DFT results

Q: What does DD-r2SCAN give for N on O's site in monoclinic HfO2 in P21/c (on the O site with 3 Hf neighbours at a mean 2.08 Å, net spin 0 μB at charge +3 and 1 μB at charge +2, in a metastable form at charge +3) (remark: one charge is never the lowest (negative U); a lower electronic state was found; such values missed their lab check)?
A: The Franck–Condon relaxation energy in charge state +3 after a vertical transition from charge state +2 is 1.27 eV, the Huang–Rhys factor S for relaxation in charge state +3 from the geometry of charge state +2 is 34, the accepting-mode phonon energy ħΩ for charge state +3, along the +3/+2 configuration coordinate is 32 meV, the Franck–Condon relaxation energy in charge state +2 after a vertical transition from charge state +3 is 1.53 eV, the Huang–Rhys factor S for relaxation in charge state +2 from the geometry of charge state +3 is 39 and the accepting-mode phonon energy ħΩ for charge state +2, along the +3/+2 configuration coordinate is 35 meV.

Q: What does DFT-PBEsol give for Ti-doped t-HfO2 (P42/nmc, 3.12% Ti on cation sites) (fully relaxed Hf31TiO64 supercell, one special quasi-random structure) (remark: not checked against measurements)?
A: The short lattice constant of the pseudocubic cell is 5.041 Å, the intermediate axis length of the pseudocubic unit cell is 5.041 Å and the longest pseudocubic axis is 5.167 Å.

Q: What does HSE06 (partly with r2SCAN force constants) + T-matrix and Boltzmann transport give for In on B's site in cubic BAs in F-43m (neutral, 1e20 defects/cm³, 300 K, relaxation-time approximation) (remark: the same calculation in r2SCAN missed its lab check; from a small supercell, whose images affect the defect strongly)?
A: The phonon frequency at 50% cumulative lattice thermal conductivity is 4.0 THz and the phonon mean free path at 50% cumulative thermal conductivity is 190 nm.

Task: estimate the optB88-vdW//rev-vdW-DF2 result for the reaction Rh(acac)3* → Rh(CH3C(O)CHC(CH2)O)(acac)2* + H* on Rh(111) precovered with 23.5 B per nm² (1.57 nm² cell, acac: acetylacetonate) (remark: the same calculation in rev-vdW-DF2 missed its lab check on clean surfaces' barriers; the layer has a lower arrangement that the search missed; the surface itself rearranges; the search may have missed a lower arrangement of the layer; the clean surface's cell may differ in width).
Answer: transition-state destabilisation relative to the clean surface, both energies referenced to the gas (positive = less stable) 1.17 eV

Task: estimate the PBEsol on rescaled r2SCAN geometries result for the V(Ti)⁰ defect in RuTi in Pm-3m, No. 221 (Ti chemical potential set to that of the pure element) (remark: not checked against measurements).
Answer: defect formation enthalpy ΔHf 3.63 eV

Q: What does transition-state theory on rev-vdW-DF2//r2SCAN+rVV10 (no better than guessing on published processes) give for the initial uptake of tricarbonyl(trimethylenemethane)ruthenium after the inhibitor iodoethane (100 Pa; a full layer wherever it stays) on pristine Ru(0001) against a methylated amorphous SiO2 model of SiOCH bearing 2.8 Si-CH3 and 1.4 OH groups per nm² (partial pressure of the precursor: 10 Pa) (remark: this method missed its lab check on sticking probabilities; first steps on ideal surfaces, not a film's selectivity; one patch of a glass that a learned potential made; the limits are for a further step that takes 1 s or no time; the slab may have a lower form; this approach missed its lab check on selectivity; uptake on Ru(0001) is rough; uptake on SiOCH may be too low)?
A: The lower limit of the common logarithm of the Ru(0001)-to-SiOCH uptake-rate ratio at 250 °C is -2.1, the lower limit of the common logarithm of the Ru(0001)-to-SiOCH uptake-rate ratio at 350 °C is -1.9, the upper limit of log10(R_Ru(0001)/R_SiOCH) for uptake at 250 °C is 0.3 and the upper limit of log10(R_Ru(0001)/R_SiOCH) for uptake at 350 °C is 2.2.

Task: estimate the TASK on r2SCAN geometries result for hexagonal SiC (4H, P6₃mc) containing 7.6×10²⁰ Ga atoms/cm³ in place of 1.56% of the Si atoms (neutral dopants periodically arranged on hexagonal sites (4 C neighbors, symmetry 3m), undoped lattice constants from r2SCAN, SOC omitted) (remark: not checked against measurements; another form is close in energy, and other methods may prefer it).
Answer: hole Fermi energy Ev − EF of the undoped host at equal hole density in the rigid-band approximation 0.138 eV and D(EF) for rigid bands of the pure host at matched hole density 8.1e+21 per eV per cm³

Q: What does DD-r2SCAN give for the Se(O) defect in low quartz (silica) (total magnetic moment 1 μB for q = -1 and 0 μB for q = -2, metastable configuration at q = -1) (remark: one charge is never the lowest (negative U); such barriers missed their lab check, and real ones can be far lower)?
A: The ΔEb for electron capture, q = -1 (classical, from potential energy curves along the configuration coordinate) is 1.37 eV and the Eb (Marcus), electron capture, q = -1 is 1.33 eV.

Task: estimate the HSE06 on r2SCAN geometries result for a Zn atom (bonded to 4 O; 3.50 Å from the defect) at interstitial H (charge +1; as a hydroxyl; nearest metals In at 2.6 Å, In at 2.8 Å, Ga at 2.8 Å, In at 2.9 Å and Ga at 3.1 Å) in amorphous In-Ga-Zn oxide (In:Ga:Zn = 2:1:1) (remark: such values missed their lab check; a learned potential made the glass; the sign means little, as η is near 1).
Answer: C_Q(⁶⁷Zn) -21.1 MHz

Q: What does LAK on r2SCAN geometries give for a Zn atom (with a share of the trapped electrons; neighbours O at 1.97, 2.04 and 2.12 Å; nearest metal Ga at 2.42 Å; 1.68 Å from the defect) at an O vacancy (charge 0; the missing O was bonded to 1 In, 1 Ga and 1 Zn; nearest metals Zn at 1.7 Å, Ga at 1.7 Å, In at 2.5 Å, Ga at 2.6 Å and In at 2.9 Å) in amorphous InGaZnO4 (a-InGaZnO4) (remark: such values missed their lab check; a learned potential made the glass; includes a lasting rearrangement of the glass)?
A: The C_Q(⁶⁷Zn) is 17.9 MHz and the EFG asymmetry parameter η is 0.31.

Task: estimate the PBEsol ΔSCF on r2SCAN geometries result for a nearest-neighbor V(W)–C(S) pair in tungstenite (tungsten disulfide) in P6_3/mmc, No. 194 (2H polytype, at the measured lattice, charge 0, atom: C with 3 S at 1.79 to 1.81 Å and 2 W at 2.21 to 2.62 Å, part of the defect) (remark: such values missed their lab check).
Answer: C 1s XPS chemical shift vs. C on the S site (q = -2) 4.77 eV

Q: What does DFT (r2SCAN) give for a nearest-neighbor S(Si)–N(Si) pair in Si (silicon) (q = +1, C3v)?
A: The mean bond length d_N–Si from the defect N to its 3 nearest Si atoms (64-atom host supercell, 1×1×1 k-mesh) is 1.841 Å, the mean bond length d_S–Si from the defect S to its 3 nearest Si atoms (64-atom host supercell, 1×1×1 k-mesh) is 2.313 Å and the net spin magnetic moment is 0 μB.

Task: estimate the PBEsol on rescaled r2SCAN geometries result for a freestanding NW (wire axis ∥ [111], D = 0.75 nm) of Ta (tantalum) in Im-3m, No. 229 (longitudinal transport at 300 K, 7 atoms per period) (remark: not checked against measurements; functionals differ widely on its moments).
Answer: ballistic conductance G with a rigid -0.2 eV shift of the Fermi level 4.13 G₀, ballistic conductance G with a rigid -0.1 eV shift of the Fermi level 6.61 G₀, ballistic conductance G with a rigid +0.1 eV shift of the Fermi level 9.12 G₀ and ballistic conductance G with a rigid +0.2 eV shift of the Fermi level 11.3 G₀

Task: estimate the LAK on r2SCAN geometries result for an In atom (neighbours O at 2.06, 2.12, 2.18, 2.31 and 2.63 Å; H at 1.76 Å; nearest metal Ga at 3.12 Å; 1.76 Å from the defect) at an O vacancy holding two H (charge +2; as one H on metal and a hydroxyl; the missing O was bonded to 2 In, 1 Ga and 1 Zn; nearest metals Zn at 2.0 Å, Ga at 2.1 Å, In at 2.5 Å, In at 2.9 Å and Ga at 3.2 Å) in amorphous indium gallium zinc oxide with an atomic ratio of In:Ga:Zn = 1:2:1 (remark: such values missed their lab check, which had only other elements; a learned potential made the glass).
Answer: C_Q (e²qQ/h) of ¹¹⁵In -345 MHz and EFG asymmetry parameter η 0.46

Q: What does r2SCAN+rVV10 give for one He atom in Si30C10O55H30 model of organosilicate glass (SiCOH) with a methyl-to-silicon ratio of 1:3 (transition-state geometry, bottleneck of one supercell, Si11O11 ring, centered 1.78 Å from the nearest atom of the pristine host, shortest guest–host distance 2.09 Å for He···H) (remark: the glass is a bond-switching model)?
A: The maximum guest harmonic frequency in the frozen-host approximation is 420 1/cm and the guest harm. vib. freq. (2nd highest, glass fixed) is 170 1/cm.

Task: estimate the harmonic transition-state theory on optB88-vdW//rev-vdW-DF2 result for the loss of one N(CH3)2 ligand from Al(N(CH3)2)3F* to form Al(N(CH3)2)2F* + N(CH3)2* on the aluminum/rhodium-terminated RhAl(110) facet (remark: the same calculation in rev-vdW-DF2 missed its lab check on barriers; DFT didn't follow the whole path).
Answer: decadic logarithm of the forward rate coefficient in s⁻¹ at 200 °C 8.1, decadic logarithm of the forward rate coefficient in s⁻¹ at 300 °C 8.9, decadic logarithm of the forward rate coefficient in s⁻¹ at 400 °C 9.4 and log10(k_rev/s⁻¹) at 300 °C, per site at unit coverages 4.0

Task: estimate the optB88-vdW//rev-vdW-DF2 result for Ru(CH3)Cl3 adsorbed on Al-terminated RuAl(100) (remark: the same calculation in rev-vdW-DF2 missed its lab check).
Answer: formation energy referenced to solid Ru and gas-phase CH4, HCl and H2 -3.68 eV

Task: estimate the r2SCAN+rVV10 result for wurtzite AlN with In on 16.7% of the cation sites ((0001) film at -1% biaxial strain, one quasi-random Al40In8N48 cell, lowest unconstrained path found for polarization reversal in 48 formula units).
Answer: volume per cation site at the transition state 22.28 Å^3, c/a ratio at the transition state 1.662 and computed energy gap (at the transition state) 3.25 eV

Q: What does DFT (r2SCAN) give for interstitial F paired with Ti substituting for Al in CuAl2 (copper dialuminide) in I4/mcm, No. 140 (θ-phase supercell with 96 lattice sites)?
A: The d(Ti–F) in the lowest-energy structure found is 3.93 Å.

Q: What does harmonic transition-state theory on r2SCAN+rVV10//rev-vdW-DF2 give for the reaction Ti(N(CH3)2)Cl* → TiCl* + N(CH3)2* on Si-terminated C49-TiSi2(021) (axes a < c < b) (remark: the same calculation in rev-vdW-DF2 missed its lab check on barriers)?
A: The decadic logarithm of the forward rate coefficient in s⁻¹ at 200 °C is 10.0, the decadic logarithm of the forward rate coefficient in s⁻¹ at 300 °C is 10.5, the decadic logarithm of the forward rate coefficient in s⁻¹ at 400 °C is 10.9 and the log10(k_rev/s⁻¹) at 300 °C, per site at unit coverages is 8.9.

Q: What does DFT-PBEsol give for F diffusion along the Σ3 (111)[1-10] symmetric tilt grain boundary in bcc W (remark: the same calculation in r2SCAN missed its lab check)?
A: The migration activation energy Em of the F interstitial along [1-10] is 0.66 eV and the migration activation energy Em of the F interstitial along [11-2] is 0.66 eV.

Task: estimate the rev-vdW-DF2//r2SCAN+rVV10 result for InMe3 adsorbed on fluorinated rutile TiO2(110), with 5.2 terminal F and 5.2 bridging F per nm² (coverage 0.87 per nm², reacted: split into InCH3 (on F and O) and C2H6 (unbound), 2 In-C bonds opened and 1 C-C bond formed) (remark: not checked against measurements; depends on the slab's thickness; the surface is metastable, as it has a lower form; other products may be lower).
Answer: reactive adsorption energy E_ads vs. gas-phase adsorbate (more negative = stronger binding) -3.18 eV

Task: estimate the PBE0-D3(BJ)/SMD//B3LYP-D4 result for Si nitride Si-N scission by NH3 (Si(NH2)2F-NHSiH3 cluster, aqueous phase) (3 additional explicit H₂O, etchant at 1 mol L⁻¹, associative reaction path) (remark: this method missed its lab check).
Answer: G_rel of the reactant complex (RC) at 25 °C, with the infinitely separated reactants set to zero 22.4 kJ/mol, ΔG of the first intermediate (adduct) vs. separated reactants at 25 °C 23.6 kJ/mol, Gibbs free energy of the second transition state (H transfer) relative to the separated reactants at 25 °C 23.6 kJ/mol, ΔG of the second intermediate vs. separated reactants (adduct, 25 °C) -17.6 kJ/mol, Gibbs energy of the third activated complex (Si-N bond forming) minus the summed Gibbs energies of the individual reactants at 25 °C 51.1 kJ/mol and Gibbs energy ΔG at 25 °C of the third intermediate (an adduct) referenced to infinitely separated reactants 32.5 kJ/mol

Q: What does CCSD(T)//PBE0-D3(BJ) give for the gas-phase reaction SiMe3(OMe) + NH3 → SiMe2(NH2)(OMe) + CH4?
A: The reaction enthalpy at 298 K is -67.9 kJ/mol.